DFT results

* zinc blende GaN doped with 33.3% Lu on the cation sites, cell and ions relaxed to zero stress, single Ga32Lu16N48 SQS cell: DFT-PBEsol (remark: not checked against measurements) energy relative to the wurtzite phase 56.9 meV per formula unit
* nonpolar layered hexagonal Al0.67Sc0.33N in which the layers are held flat, beryllium substitutes for 12.5% of the cations and 4.17% of the nitrogen sites are left empty to compensate, cell and ions relaxed to zero stress, single Al26Sc16Be6N46 SQS cell: HSE06 on r²SCAN+rVV10 geometries (remark: not checked against measurements) energy relative to the wurtzite phase 105.6 meV per formula unit
* rocksalt (RS) GaN supercell with 12.5 substitutional Ca atoms per 100 cation sites and 4.17 compensating vacancies per 100 N sites, cell and ions relaxed to zero stress, single Ga42Ca6N46 SQS cell: HSE06 on r²SCAN+rVV10 geometries (remark: the same calculation in r2SCAN+rVV10 missed its lab check) energy relative to the wurtzite phase 585.9 meV per formula unit
* cubic rocksalt (B1) Ga0.75Sc0.25N with 8.33% lanthanum substitution on the cation sublattice, cell and ions relaxed to zero stress, single Ga32Sc12La4N48 SQS cell: HSE06 on r²SCAN+rVV10 geometries (remark: the same calculation in r2SCAN+rVV10 missed its lab check) energy relative to the wurtzite phase 477.3 meV per formula unit
* zinc blende ZnO with Ca on 33.3% of the cation sites, stress-free, one quasi-random Zn32Ca16O48 cell: DFT-r2SCAN (remark: not checked against measurements) energy relative to the wurtzite phase 43.6 meV per formula unit